{"compound": "ordered Ga0.625Al0.375Sb0.5As0.5", "space_group": "Amm2", "system": "uniaxial strain ∥ [100]: +3%", "method": "DFT-PBEsol", "remark": "without LO-TO splitting", "highest Γ-point phonon frequency [1/cm]": 331}